First-principles data

dehydrated amorphous SiO₂ with strained, exposed Si sites and 1.4 free OH/nm², C atom (bonded to 3 H and C; one of 6 alike) of intact adsorbed SiH2(NHtBu)2, coverage 0.69 per nm² by HSE06 ΔSCF on r2SCAN+rVV10 geometries (remark: not checked against measurements; one small patch, and a learned potential made the glass; the surface is metastable, as it has a lower form) -> core-level C 1s binding-energy shift (relative to C bonded to 3 H and C in gaseous SiH2(NHtBu)2) 0.68 eV